DFT results

According to PBEsol, Ti5In2Bi [I4/mmm] has a density of states N(E) averaged over approximately E_F ± 0.4 eV of 0.986 states/eV per atom.
According to PBEsol, an In₂Al₂AsSb₃(112̄0) slab [P3m1, no. 156] (8.8 Å slab) has an electron affinity of 3.92 eV.
According to MS1, Al substituting for Pt (site 2 of 2) in RhPt4Cu7 [P-3m1] (6.25% Al) has a density of states N(E) averaged over approximately E_F ± 0.4 eV of 0.544 states/eV per atom.
At the WC level, the As_Sb defect (next to 4 Al) in GaAl₃Sb₄ [Amm2, no. 38] (sublattice concentration 1/16) shows a calculated largest spacing between adjacent energy levels near the Fermi level of 0.619 eV and a calculated highest occupied to lowest unoccupied eigenvalue gap of 0.619 eV.
According to HSE06+BSE, a Ba₂MgH₆(1 1 1) slab [Fm3̄m, no. 225] (9.2 Å slab) has an electron–hole binding energy of the lowest direct excitonic state of 0.870 eV and an optical gap (lowest bright exciton) of 3.028 eV.
According to LDA, the (110) surface of Hf4IrAu [P4/mmm] (6.8 Å film) has a density of states N(E) averaged over approximately E_F ± 0.2 eV of 1.058 states/eV per atom.
According to r2SCAN, a thin (110)-oriented layer of Ba₃Ca (~14 Å thick, outermost Ba replaced by Eu) has an electron work function of 2.65 eV.
At the vdW-DF-cx level, a thin (101)-oriented layer of VMo₄Si₃ (thickness: approx. 11 Å, indexing: ordered cell, substitution: Nb for outermost Mo) shows a density of states N(E) averaged over approximately E_F ± 0.2 eV of 0.816 states/eV per atom.
According to MS0, Pd₃CuAgSb [Pm, no. 6] has a density of states N(E) averaged over approximately E_F ± 0.4 eV of 0.359 states/eV per atom.
According to r2SCAN, Na substituting for Sr in Sr2Pd4InAs3 [C222] (1 in 6) has a ΔE_sub of 1.90 eV.
At the r2SCAN level, Cu₁₁Ga₃ [Pm, no. 6] shows a density of states N(E) averaged over approximately E_F ± 0.4 eV of 0.285 states/eV per atom.
According to HSE06, a thin (100)-oriented layer of AuCu₂In₄ (thickness: approx. 11 Å, indexing: ordered cell, substitution: Sn for outermost In) (remark: doubtful) has an electron work function of 4.39 eV.
According to r2SCAN, a LuLaO₂(112̄0) slab [R3̄m, no. 166] (10.1 Å slab) has an electron work function of 2.96 eV.
According to HSE06, a TiPt₂CuAl₂(1 1 0) slab [P2/m, no. 10] (3.8 Å slab) (remark: doubtful) has a density of states N(E) averaged over approximately E_F ± 0.2 eV of 0.451 states/eV per atom.
At the r2SCAN level, a thin (100)-oriented layer of RuRh₈ (thickness ≈ 8 Å, indexed as {110} in the underlying cubic cell, Co substituted for the outermost Rh) shows a magnetic moment per atom of 0.91 μB per atom.
At the LDA level, a SrCuGe(112̄0) slab [P6₃/mmc, no. 194] (8.3 Å slab) (remark: doubtful: it includes the strain energy of another functional's geometry) shows a surface energy per unit area of 1.22 J/m^2.
At the r2SCAN level, the Ga_Tl[0] defect (site 1 of 2) in YTl₂GaI₆ [R3, no. 146] (30-atom simulation cell, with respect to the elemental phases) shows an E_form of 1.00 eV.
At the SOGGA level, a Mo₂O₃(101̄1) slab [R3̄c, no. 167] (9.7 Å slab) shows an electron work function of 3.96 eV.
At the r2SCAN level, Ba3IrO7 [P4/mbm] shows a mean atomic volume of 15.8 Å³ per atom.
According to HSE06, thortveitite-type Sc₂Ge₂O₇ has a calculated largest spacing between adjacent energy levels near the Fermi level of 6.360 eV and a calculated highest occupied to lowest unoccupied eigenvalue gap of 6.360 eV.
At the SevenNet-0 (machine-learned potential) level, RuIrCo3 [Imm2] shows a mean atomic volume of 12.1 Å³ per atom.
At the HSE12s level, a thin (001)-oriented layer of PdIn (~10 Å thick, outermost In replaced by Al) shows a density of states N(E) averaged over approximately E_F ± 0.2 eV of 0.225 states/eV per atom.
At the HSE06 level, a HfTiNi₂(112̄0) slab [R3̄m, no. 166] (6.2 Å slab) (remark: doubtful: it includes the strain energy of another functional's geometry) shows a surface energy per unit area of 2.11 J/m^2.
At the HSE12 level, perovskite YScO₃ shows a calculated direct band gap of 6.940 eV.